First-principles data

crystal  space group  case  theory  remark  ⁹¹Zr dipolar hyperfine term T (A∥ = a_iso + 2T) [MHz]
monoclinic ZrO2  #14  F_O, charge 0, spin 1/2, on the O site with 3 Zr at a mean 2.09 Å, about C1 symmetry, nucleus: Zr with 7 O at 2.07 to 2.29 Å, 3.32 Å from the atom with the most spin  PBEsol on HSE06 geometries  hardly checked against measurements for such a metal; the orbital term is left out, and may be large; the isotropic part lacks core polarization  -2.35